First-principles data

[r2SCAN + SOC + Boltzmann transport with a constant mean free path] beta′-AgZn (space group Pm-3m), r2SCAN structure (remark: the same calculation in r2SCAN missed its lab check; the mean Hall coefficient's sign depends on the scattering that is assumed): weak-field ordinary Hall coefficient at 295 K = 0.483 ×10⁻¹⁰ m³/C
[rev-vdW-DF2] the reaction NH* + O* → OH* + N* on Ni/Si-terminated NiSi(111) (remark: not checked against measurements): ΔrE for separately adsorbed species = 0.67 eV
[rev-vdW-DF2//r2SCAN+rVV10] bare C54-TiSi2(001), reaction C3H9Si* + H2O → C3H10OSi + H* at a full inhibitor layer of (dimethylamino)trimethylsilane (bound by SiMe3(NMe2) → SiC3H9* + C2H6N*; 1.3 per nm²), 1.57 nm² cell (remark: r2SCAN+rVV10 missed its lab check on layers' densities and losses; a higher saddle may lie on the way; the slab has a lower form): activation barrier relative to the adsorbed state = 0.50 eV, ETS − E(separated reactants) = -0.15 eV
[CCSD(T)//ωB97X-D3(BJ)] the gas-phase ion-pair formation e⁻ + SiCl3Br → SiCl2Br⁺ + Cl⁻ + e⁻ (remark: not checked against measurements): thermodynamic threshold energy at 0 K = 8.84 eV
[rev-vdW-DF2//r2SCAN+rVV10] otherwise bare Si(001)-(2×1), reaction C(CH3)3* → H* + CH2C(CH3)2(g) (β-hydride elimination; the group's β H atom goes to a surface Si atom that is two bonds from its site) at the two atoms of one dimer (Si-C(CH3)3 and Si-H), periodic surface cell, 2.36 nm² (remark: not checked against measurements; a state with two lone dangling bonds may have a lower, spin-polarized form): ΔE_rxn (separated products) = 1.85 eV, reaction energy to the adsorbed products, before desorption = 0.78 eV, desorption energy of the gas-phase product = 1.07 eV
[r2SCAN+rVV10] a-SiN:H with 20 at.% H (Si44N62H26 model), reaction Si-H + HBr → Si-Br + H2 of one molecule with one Si-H bond, mean value for 3 representative bonds (remark: barely checked against measurements; the glass is a bond-switching model; probably about 0.2 eV too low, to judge by coupled cluster on molecules; many such bonds gave no path): ΔE‡ (relative to the separated gas molecule and glass) = 1.65 eV, activation energy relative to the molecule's lowest-energy state next to the bond = 0.77 eV
[DFT (PBEsol)] cubic Al (space group Fm-3m, #225), open step along [11-2] on the (111) surface, unreconstructed, monatomic step, from vicinal (465), terrace width 14.2 Å: reduction in step energy per period due to relaxation = 89 meV, excess broken bonds over the flat terrace per repeat unit of the step edge (bond length ≤ 3.41 Å) = 4, step-edge repeat length = 4.92 Å, step height h = 2.32 Å
[ωB97M-V//r2SCAN+rVV10] α-cristobalite SiO2(101) with 4.9 single silanols per nm², reaction O-H* + Zr(NEtMe)4 → O-Zr(NEtMe)3* + HNEtMe (first ligand exchange), 1.63 nm² cell (remark: r2SCAN+rVV10 missed its lab check on barriers; no saddle was found; other bonds change too): energetic span of the reaction path, desorption included (largest rise from any state to a later one) = 0.30 eV
[r2SCAN + a Boltzmann size-effect model] hexagonal Li1 Pt1 (space group P-6m2, #187), Fuchs–Sondheimer p = 0, no grain-boundary scattering, averaged over orientations (remark: not checked against measurements; its bulk resistivity comes from a calculation that missed its lab check): ρ_film (5 nm, 295 K) = 21.4 μΩ·cm, ρ_film (10 nm, 295 K) = 14.3 μΩ·cm, ρ_film (20 nm, 295 K) = 10.4 μΩ·cm, ρ_film (50 nm, 295 K) = 7.77 μΩ·cm
[PBE0-D3(BJ)] gas-phase reaction MoO3 → MoO2 + O: initial-state Mo-O bond length for the ligand that is lost = 1.690 Å, Wiberg-Mayer bond order to the leaving group (total) = 1.75, relaxed force constant of the bond that breaks = 792 N/m, Q_Bader(L), L = leaving ligand, reactant geometry = -0.84 e, electronic dissociation energy to frozen fragments = 566 kJ mol⁻¹
[RPBE ΔSCF on r2SCAN+rVV10 geometries] bare (0001)-oriented ruthenium surface, surface Ru atom (bonded to 9 Ru, and to N of the adsorbate; 0.2 Å above the adsorbate-free surface's top heavy atom; one of 3 alike) beside intact adsorbed HfCp(NMe2)3, surface concentration Γ = 0.99 nm⁻² (remark: its lab check passed, but had no case like this): Ru 3d5/2 core-level binding energy (CLBE, Fermi-level reference, aligned to one measured peak) = 279.81 eV, XPS chemical shift of Ru 3d5/2 from the substrate component = -0.19 eV
[DFT (r2SCAN)] extra ruthenium atom in organosilicate glass (SiCOH) in which every Si bears one methyl group, charge -1 e, most stable site in each amorphous cell, cell-averaged (remark: this method missed its lab check; the glass is a bond-switching model): nearest-neighbour distance from Ru = 1.59 Å